First-principles data

reaction Ru(Me-amd)* → Ru(CH3NC(CH3)NCH2)* + H* on Ru(10-11), Me-amd: N,N'-dimethylacetamidinate / rev-vdW-DF2 (remark: this method missed its lab check) / intrinsic activation energy of the surface step, from the adsorbed reactant: 0.60 eV
amorphous mixed oxide of indium, gallium and zinc in the atomic proportions 2:1:2, O atom (bonded to 1 In, 1 Ga and 2 Zn; 1.99 Å from the defect) at an O vacancy (charge +2; the missing O was bonded to 2 In, 1 Ga and 1 Zn; nearest metals Zn at 2.0 Å, Ga at 2.4 Å, In at 2.4 Å, In at 2.4 Å and Zn at 3.2 Å) / HSE06 on r²SCAN geometries (remark: such values missed their lab check; a learned potential made the glass; includes a lasting rearrangement of the glass) / ¹⁷O quadrupole coupling C_Q (eQV_zz/h): -2.17 MHz
hydroxylated monoclinic HfO2 (-111) facet with 2.3 terminal OH and 2.3 μ-OH groups per nm², C atom (in C3H9HfNO; bonded to 3 H and N) of the adsorbed product of the step (O)2Hf(NEtMe)2* + H2O → (O)2Hf(NEtMe)(OH)* + HNEtMe (earlier: Hf(NEtMe)4 binds at O-H and loses NEtMe as HNEtMe, then the grafted group loses NEtMe as HNEtMe to another O-H), coverage 0.76 per nm² / HSE06 ΔSCF on r²SCAN+rVV10 geometries (remark: its lab check passed, but had no case like this; the product may have lower forms) / C 1s core-level binding energy (CLBE, from the surface's pre-adsorption vacuum level, aligned to one measured peak): 290.64 eV
monolayer NbOI2 in the NbOI2-type structure, uniform polarization reversal at fixed lattice / r²SCAN+rVV10 (remark: not checked against measurements) / switching barrier: 11.22 meV per 8-atom cell
single Cl2 molecule on freestanding graphene with a pore formed by removing one six-carbon ring and substituting O for the 6 edge atoms / rev-vdW-DF2 on r²SCAN+rVV10 geometries (remark: r2SCAN+rVV10 missed its lab check on the few such cases measured) / E_ads (physisorption, negative = bound): -0.256 eV / adsorption energy in the well inside the pore (vs. free gas, negative if bound): 0.223 eV
a-Al2O3 with an OH site density of 7.2 sites/nm², reaction [C4H9O3P]H* + MoCl5 → [C4H9O3P]MoCl4* + HCl at a full inhibitor layer of butylphosphonic acid (bound by BuPO3H2 + OH* → PC4H10O3* + H2O; 5.4 per nm²), less one molecule per cell,, 1.11 nm² cell / rev-vdW-DF2//r²SCAN+rVV10 (remark: not checked against measurements; from a constrained structure, not a true saddle; one patch of a glass that a learned potential made; the reference layer relaxed to a lower form; the slab has a lower form; the true top may be higher) / ΔE_TS (vs. separated reactants): -0.59 eV / transition-state energy relative to the adsorbed state: 0.62 eV
intermediate of the gas-phase ligand exchange Ni(CH2CHCH2)Cp + BH3 → NiHCp + BH2CH2CHCH2, singlet, with both the old and the new bonds / PBE0-D3(BJ)//ωB97X-D3(BJ) (remark: not checked against measurements) / enthalpy change from the free reactants at 298 K: -99.3 kJ/mol
amorphous mixed oxide of indium, gallium and zinc in the atomic proportions 4:1:1, O atom (bonded to 3 In and 1 Ga; 2.89 Å from the defect) at interstitial H (charge -1; as a hydroxyl; nearest metals In at 2.4 Å, Zn at 2.5 Å, In at 2.5 Å, In at 2.8 Å and In at 2.9 Å) / LAK on r²SCAN geometries (remark: such values missed their lab check; a learned potential made the glass; metals trap two of the electrons, and in HSE06 such forms are almost never as stable as charge +1; includes a lasting rearrangement of the glass) / ¹⁷O quadrupole coupling C_Q (eQV_zz/h): 1.69 MHz
Pt substituting for one Co atom at a depth of 0.2 Å in Al/Co-terminated CoAl(110) / rev-vdW-DF2 / height of Pt relative to the top atomic plane of the clean surface: -0.07 angstrom / off-centre displacement of the platinum atom: 0.13 angstrom / Pt–Al NN distance: 2.52 angstrom / Pt–Co NN distance: 2.85 angstrom / QTAIM charge of Pt: -2.45 e / max. host atom displacement: 0.09 angstrom
gas-phase reaction Zr(MeCp)Br3 → Zr(MeCp)Br2 + Br / ωB97M(2)//PBE0-D3(BJ) (remark: not checked against measurements) / bond dissociation enthalpy, ΔH_298: 394.8 kJ/mol
amorphous mixed oxide of indium, gallium and zinc in the atomic proportions 3:2:1, In atom (neighbours O at 2.02, 2.06, 2.15 and 2.17 Å; H at 2.40 Å; nearest metal In at 3.20 Å; 2.4 Å from the defect) at an O vacancy holding one H (charge 0; as H on metal; the missing O was bonded to 2 In, 1 Ga and 1 Zn; nearest metals Ga at 1.9 Å, In at 2.4 Å, Zn at 2.5 Å, In at 2.6 Å and In at 3.6 Å) / LAK on r²SCAN geometries (remark: a learned potential made the glass; it may ionize in a larger cell; this form is never the stable one in HSE06) / s-orbital spin population in the atom's PAW sphere: 0.002 electrons / p component of the local spin magnetization in the PAW sphere: 0.005 electrons / d spin density integrated over the atom's PAW sphere: 0.003 electrons
bare (110) face of molybdenum, dicarbonyl(methylcyclopentadienyl)(nitrosyl)molybdenum adsorbed on a full inhibitor layer of butanethiol (bound by BuSH → C4H9S* + ½ H2; 5.9 per nm²), 1.54 nm² cell, gas at 10 Pa / transition-state theory on rev-vdW-DF2//r²SCAN+rVV10 (remark: not checked against measurements; with estimated vibrations) / log10 of the equilibrium site occupancy (fraction of sites) by the intact molecule at 250 °C, neglecting reactions: -11.1
amorphous SiO2 with a surface OH concentration of 4.1 × 10¹⁴ cm⁻², etch step (*O)SiF3 + HF(g) → *OH + SiF4(g) (HF breaking the last Si-O back bond; once the site has reacted with 2 HF), at a site where one Si atom starts bonded to F at 1.57, F at 1.57, F at 1.57, O at 1.59 Å, 1.45 nm² cell / transition-state theory on ωB97M-V//r²SCAN+rVV10 (remark: r2SCAN+rVV10 missed its lab check on barriers; one patch of a glass that a learned potential made; one site of one small amorphous model; the surface is metastable, as it has a lower form) / base-10 logarithm of the forward rate per unoccupied site in s⁻¹, from the gas at 1 Torr, 250 °C: -4.6 / base-10 logarithm of the forward rate per unoccupied site in s⁻¹, from the gas at 1 Torr, 600 °C: -1.8 / base-10 logarithm of the forward rate constant in s⁻¹ at 25 °C, with the adsorbed state as the initial state: -10.7 / base-10 logarithm of the forward rate constant in s⁻¹ at 250 °C, with the adsorbed state as the initial state: -0.8 / base-10 logarithm of the forward rate constant in s⁻¹ at 600 °C, with the adsorbed state as the initial state: 4.4
tetragonal P42/nmc ZrO2 with Si substituting 6.25% of the cations, clamped to the polar phase's (111) plane at -3% biaxial strain, in its own lowest orientation, one quasi-random Zr30Si2O64 cell / DFT-LDA (remark: the same calculation in r2SCAN+rVV10 missed its lab check; the tetragonal cell is distorted, and is tetragonal only on average) / mean strain-clamped static permittivity, electronic plus ionic: 32.7 / static ε^S_33 in the film frame, fourfold axis at ~55° to the film normal: 38.5 / smallest eigenvalue of the static ε_r tensor at zero strain change: 20.3 / middle eigenvalue of the static dielectric tensor at fixed strain: 30.9 / maximum principal value of the clamped static dielectric tensor (constant strain): 46.8
a free-standing (011) film of 8 cation layers cut from polar orthorhombic (Pca21) Hf0.5Zr0.5O2, polar axis c, Hf and Zr in alternate planes, with 1 × (F⁻ added on the positive face and H⁺ added on the negative face) per 37 Å² cell / r²SCAN+rVV10 (remark: not checked against measurements) / average cation Bader charge in cation layer 1 (counted from the positive polar surface): 2.63 e / average cation Bader charge in cation layer 2 (counted from the positive polar surface): 2.65 e / average cation Bader charge in cation layer 3 (counted from the positive polar surface): 2.67 e / average cation Bader charge in cation layer 4 (counted from the positive polar surface): 2.67 e / average cation Bader charge in cation layer 5 (counted from the positive polar surface): 2.67 e / average cation Bader charge in cation layer 6 (counted from the positive polar surface): 2.67 e
tBuOH adsorbed on bare W(110), coverage 0.88 per nm², intact / vdW-DF2 / shortest bond length between an O atom of the adsorbate and an W atom of the surface: 2.34 angstrom
the gas-phase ion-pair formation e⁻ + Ru(allyl)Br(CO)3 → Ru(allyl)Br(CO)2⁻ + CO⁺ + e⁻ / PBE0-D3(BJ)//ωB97X-D3(BJ) (remark: not checked against measurements) / thermodynamic threshold energy at 0 K: 13.54 eV
reaction 4 Al(C2H5)3(g) + TiCl4(g) → Ti(s) + 4 Al(C2H5)2Cl(g) + 4 C2H4(g) + 2 H2(g) / r²SCAN+rVV10//rev-vdW-DF2 (remark: this method missed its lab check, putting depositions too far uphill) / ZPE-uncorrected reaction energy (electronic energies only): 4.04 eV / Δ_rG at 200 °C, p_i = 1 bar for every gas: 0.22 eV / Δ_rG at 300 °C, p_i = 1 bar for every gas: -0.46 eV / Δ_rG at 400 °C, p_i = 1 bar for every gas: -1.14 eV
aqueous cleavage of the Si-O bond of SiH(OH)2-OSiH3 (a cluster model of hydrogen silsesquioxane) by acid hydrolysis with H3O⁺, 3 further explicit waters, etchant at 1 mol/L, associative path / LC-ωPBE-D3(BJ)/SMD//B3LYP-D4 (remark: this method missed its lab check; probably too high, as the hydronium must stay beside the bond) / maximum Gibbs energy rise from the reactants or any minimum to a later transition state at 25 °C: 85.0 kJ/mol / decadic logarithm of the Eyring–Polanyi rate per bond in s⁻¹ at 25 °C with etchant at 1 mol dm⁻³: -2.1
cubic nickel monoaluminide in Pm-3m, neutral vacant Al site (VAl), rich limits set by the pure elements or spontaneous vacancies, ignoring other compounds / optB86b-vdW on r²SCAN geometries (remark: not checked against measurements; the vacancy reconstructs) / E_f (Ni-rich): 0.82 eV / E_f (Al-rich): 1.88 eV
low-density a-InGaZnO4 model with ρ = 5.24 g·cm⁻³, O atom (bonded to 1 In, 1 Ga and 1 Zn; 3.82 Å from the defect) at interstitial H (charge +1; as a hydroxyl; nearest metals Ga at 2.4 Å, Zn at 2.7 Å, Zn at 2.9 Å, Zn at 2.9 Å and Ga at 3.1 Å) / LAK on r²SCAN geometries (remark: such values missed their lab check; a learned potential made the glass) / ¹⁷O quadrupole coupling C_Q (eQV_zz/h): 5.05 MHz
neutral K atom interacting with a neutral Au atom in vacuum, lowest electronic state found, relative to the separate atoms / scalar-relativistic PBE0 (remark: not checked against measurements) / two-body interaction energy at 0.3 Å separation: 8618.5 eV / two-body interaction energy at 0.35 Å separation: 5796.1 eV / two-body interaction energy at 0.4 Å separation: 4006.9 eV / two-body interaction energy at 0.45 Å separation: 2834.2 eV / two-body interaction energy at 0.5 Å separation: 2056.3 eV / two-body interaction energy at 0.6 Å separation: 1156.3 eV
the gas-phase reaction CH2Cl2 → CHCl2 + H / a collision-limit estimate on CCSD(T)//PBE0-D3(BJ) (remark: not checked against measurements) / upper limit of log10 k∞ (k∞ in s⁻¹) at 200 °C: -27.3 / upper limit of log10 k∞ (k∞ in s⁻¹) at 300 °C: -19.6 / upper limit of log10 k∞ (k∞ in s⁻¹) at 400 °C: -14.1
gas-phase reaction Rh(acnac)3 + NH3 → Rh(NH2)(acnac)2 + Hacnac, acnac: 4-methylamino-3-penten-2-onato / transition-state theory on ωB97M-V//PBE0-D3(BJ) (remark: not checked against measurements; the saddle lies below the separated products; the barrier from the reactants' complex may be much higher) / log10(k′/s⁻¹), with k′ the pseudo-first-order rate constant at 100 Pa co-reactant and 200 °C: -6.0 / log10(k′/s⁻¹), with k′ the pseudo-first-order rate constant at 100 Pa co-reactant and 300 °C: -3.1 / log10(k′/s⁻¹), with k′ the pseudo-first-order rate constant at 100 Pa co-reactant and 400 °C: -2.1